Computed values

1. Ge2PtS3Se3, two-dimensional (2D) nanosheet, biaxially strained in plane by +2%: r²SCAN (remark: doubtful) ionization potential 6.01 eV